formula & symmetry & case & method & remark & mean electron mass [electron masses] \\
\hline
tetragonal Cs$_2$Rb$_2$Cl$_3$Br & P4mm, tetragonal & - & DFT (PBE) & - & 0.36 \\
rhombohedral InGa$_2$AlO$_6$ & R3, rhombohedral & - & DFT (r2SCAN) & - & 0.27 \\
cubic CSiO$_4$ & F$\bar{4}$3m, cubic & - & mBJ & - & 0.64 \\
monoclinic TaNbO$_5$ & P2/m, monoclinic & (100)-plane biaxial strain: +1%, cell clamped out of plane & DFT (r2SCAN) & doubtful & 0.72 \\
Na2SnSe3 & P-1 & - & DFT (PBE) & - & 0.23 \\
rutile-type CaCl$_2$ & - & at 6 gigapascals & WC & - & 0.80 \\
beta-quartz GeO2 & P6222 & - & DFT (PBEsol) & - & 0.39 \\
orthorhombic FeP$_2$ & Pnnm, orthorhombic & constrained to the FeAs$_2$ lattice & DFT (r2SCAN) & - & 1.26 \\
In3GaTe2S2 & P3m1 & +1.5% biaxial strain in the (0001) plane & r²SCAN+D3(BJ) & - & 0.14 \\
monoclinic Li$_4$HfCO$_6$ & C2, monoclinic & - & DFT (r2SCAN) & - & 1.56 \\
orthorhombic SnGeSi$_2$O$_8$ & Immm, orthorhombic & under uniaxial strain of +1% in the [100] direction & LAK & - & 0.32 \\
tetragonal Sr$_2$ZnH$_6$ & I4/mmm, tetragonal & - & DFT (PBEsol) & - & 0.41 \\
cubic SnSi$_3$C$_4$ & P$\bar{4}$3m, cubic & - & DFT (PBEsol) & - & 0.52 \\
In2GaAlN4 & P3m1 & +1% biaxial strain in the (0001) plane, other dimensions held & DFT (PBE) & - & 0.09 \\
In3GaSe3S & P3m1 & -0.5% biaxial strain in the (0001) plane & PBE+D3(BJ) & - & 0.09 \\
tetragonal Au$_2$ZnSiSe$_4$ & I$\bar{4}$, tetragonal & - & DFT (r2SCAN) & doubtful: the gap is so narrow that the bands may be inverted & 0.05 \\
monoclinic MoSeS & C2/m, monoclinic & - & GFN1-xTB (tight binding) & doubtful: it relaxed to a cell whose proportions differ from the given one's by over 8% & 0.88 \\
orthorhombic Pb$_2$SbNbO$_6$ & Amm2, orthorhombic & biaxially strained by +2.4% in the (001) plane & DFT (PBEsol) & - & 0.63 \\
orthorhombic HfSiO$_4$ & Fmmm, orthorhombic & - & DFT (PBEsol) & - & 0.78 \\
Cd2PbSe3 & I-4m2 & - & DFT (PBEsol) & - & 0.25 \\
trigonal CsNaSnF$_6$ & P3m1, trigonal & - & DFT (LDA) & - & 0.60 \\
hexagonal Ga$_2$S$_3$ & P6$_1$, hexagonal & at 2 gigapascals & DFT (LDA) & - & 0.57 \\
monoclinic HfZrTi$_2$O$_8$ & P2/m, monoclinic & - & DFT (PBE) & - & 1.03 \\
monoclinic Mg$_2$GeSnO$_6$ & Cc, monoclinic & biaxially strained by +1% in the (100) plane & AM05 & - & 0.36 \\
Pb3ZnSeTe3 & R3m & - & AM05 & - & 0.52 \\
cubic perovskite SrZrO$_3$ & - & at 7.5 gigapascals & DFT (PBEsol) & - & 0.46 \\
delta-H$_3$AlO$_3$ & - & biaxially strained by -1% in the (001) plane & DFT (PBE) & - & 0.42 \\
trigonal W$_2$MoO$_9$ & P$\bar{3}$m1, trigonal & biaxially strained by +1% in the (0001) plane & DFT (PBE) & doubtful & 0.23 \\
Ge4SSeTe2 & Pm & - & r²SCAN+rVV10 & - & 0.34 \\
InS & - & 2D sheet, in-plane uniaxial ε = +0.75%, ⊥ shortest lattice translation & PBE+SOC & - & 0.24 \\
Li4ZrTiSi2O10 & P4mm & +1.2% biaxial strain in the (001) plane & RPBE & - & 2.12 \\
AgCuTa2O6 & R32 & - & DFT (PBEsol) & - & 0.61 \\